Simulation summary

When GaBN$_2$ (P2$_1$, No. 4) is calculated with r2SCAN, the ρ$_{calc}$ is 4.54 g/cm^3, the ΔE vs. competing phases is 46 meV/atom and the cohesive energy is 5.62 eV atom⁻¹.
When Fe4CoIr3 (Im-3m) is calculated with r2SCAN, the incompressibility is 234 GPa.